Simulation summary

zincblende CSi, substitutional Pb impurity at the Si site, neutral by HSE06 (partly with r2SCAN force constants) + T-matrix and Boltzmann transport (remark: the same calculation in r2SCAN missed its lab check; from a small supercell, whose images affect the defect strongly) -> critical defect concentration for a 10% drop in κL at 300 K 1.6e+18 cm⁻³, critical defect concentration for a 50% drop in κL at 300 K 3.7e+19 cm⁻³